With GGA-PBEsol, we obtain for Sb2GaPAs2 in Imm2, #44 (with the lattice vectors of In2GaPAs2) a density of states within about 0.2 eV of the Fermi level of 0.545 states/eV per atom.

With r2SCAN meta-GGA, we obtain for BaRu2Ga5 in Immm, #71 a density of states within about 0.2 eV of the Fermi level of 0.495 states/eV per atom.

Calculations on TaNb6 in I4/mmm, #139 with DFT-LDA yield a density of states within about 0.2 eV of the Fermi level of 1.557 states/eV per atom.

With r2SCAN meta-GGA, we obtain for ScWMo4 in C2/m, #12 (+2% uniaxial strain parallel to [001]) a density of states within about 0.2 eV of the Fermi level of 0.670 states/eV per atom, an energy relative to the unstrained cell of 5.994 meV/atom and a uniaxial stress, positive in tension of 5.771 GPa.

With HSE06 hybrid DFT, we obtain for Sn2Hg2SeTe3 in R-3m, #166 (with the lattice vectors of Pb2Hg2SeTe3) a density of states within about 0.2 eV of the Fermi level of 0.266 states/eV per atom.

With GGA-PBEsol, we obtain for Ba2Pt4GeSb3 in P-4m2, #115 (remark: doubtful) a density of states within about 0.2 eV of the Fermi level of 0.556 states/eV per atom.

Calculations on Pd3Ge in Fm-3m, #225 with HSE06 hybrid DFT yield a density of states within about 0.2 eV of the Fermi level of 0.352 states/eV per atom and a mean Fermi velocity of 9.622 10⁵ m/s.

With GGA-PBEsol, we obtain for Sc2PtAl4Si2 in I4/mmm, #139 a density of states within about 0.2 eV of the Fermi level of 0.393 states/eV per atom.

With GGA-PBEsol, we obtain for Al3Mo2Cu in P4/mmm, #123 a density of states within about 0.2 eV of the Fermi level of 0.549 states/eV per atom.

With HSE06+D3(BJ), we obtain for Hf2SnS4Te2 in P3m1, #156 ((0001) in-plane biaxial strain of -0.8%) a density of states within about 0.2 eV of the Fermi level of 0.130 states/eV per atom.

With HSE06 hybrid DFT, we obtain for Zn3PrBi2 in P-3m1, #164 ((0001) in-plane biaxial strain of +2.4%) a density of states within about 0.2 eV of the Fermi level of 0.322 states/eV per atom, a spin polarisation near the Fermi level of 12.64 % and a largest spin moment on one atom of 1.942 μB.

With LDA (VWN), we obtain for Pt2Si3 in P63/mmc, #194 (+0.5% uniaxial strain parallel to [11-20]) a density of states within about 0.2 eV of the Fermi level of 0.304 states/eV per atom.

With DFT-LDA, we obtain for SrMg2Ag4 in I4/mmm, #139 (+2% uniaxial strain parallel to [110]) (remark: doubtful) a density of states within about 0.2 eV of the Fermi level of 0.335 states/eV per atom.

Calculations on V4N in Pm-3m, #221 ((110) in-plane biaxial strain of -0.5%) with r2SCAN meta-GGA yield a density of states within about 0.2 eV of the Fermi level of 1.130 states/eV per atom, an energy relative to the unstrained cell of -0.383 meV/atom and a mean in-plane stress, positive in tension of 0.922 GPa.

With DFT-LDA, we obtain for NiAlAsSe in R3m, #160 (with the lattice vectors of ZnAlAsSe) a density of states within about 0.2 eV of the Fermi level of 0.943 states/eV per atom, a mean Fermi velocity of 3.439 10⁵ m/s and a largest spin moment on one atom of 0.000 μB.

With DFT-LDA, we obtain for Sr2Pt4Si3 in I-4m2, #119 a density of states within about 0.2 eV of the Fermi level of 0.595 states/eV per atom.

With r²SCAN-L, we obtain for Zr3CP in Cmcm, #63 a density of states within about 0.2 eV of the Fermi level of 0.418 states/eV per atom.

Calculations on TaRu3 in Pm-3m, #221 (with the lattice vectors of VRu3) with r2SCAN meta-GGA yield a density of states within about 0.2 eV of the Fermi level of 0.931 states/eV per atom, a mean Fermi velocity of 5.671 10⁵ m/s, a shear modulus (Hill average) of 175.9 GPa, a Young's modulus (Hill average) of 462.3 GPa, an elastic constant C11 of 559.5 GPa and an elastic constant C12 of 341.0 GPa.

With MS-PBEl, we obtain for ZrNb3Co in R3m, #160 a density of states within about 0.2 eV of the Fermi level of 0.918 states/eV per atom.

With GGA-PBEsol, we obtain for Zr4C2SbS in P-6m2, #187 a density of states within about 0.2 eV of the Fermi level of 0.329 states/eV per atom, a shear modulus (Hill average) of 88.34 GPa, a Young's modulus (Hill average) of 224.2 GPa, an elastic constant C11 of 247.2 GPa, an elastic constant C12 of 116.7 GPa and an elastic constant C13 of 112.5 GPa.

Calculations on CaAgBi in P4/nmm with LAK yield a density of states within about 0.2 eV of the Fermi level of 0.059 states/eV per atom.

With GGA-PBEsol, we obtain for Ba3GeAlSn2 in Imm2, #44 (-1.5% uniaxial strain parallel to [100]) a density of states within about 0.2 eV of the Fermi level of 0.520 states/eV per atom, an energy relative to the unstrained cell of 1.584 meV/atom and a uniaxial stress, positive in tension of -0.925 GPa.

Calculations on Sr2Ti2Sb2OF2 in I4/mmm, #139 with r2SCAN meta-GGA yield a density of states within about 0.2 eV of the Fermi level of 0.406 states/eV per atom.

With r2SCAN meta-GGA, we obtain for Lu4ScCd5 in P4/mmm a density of states within about 0.2 eV of the Fermi level of 0.665 states/eV per atom.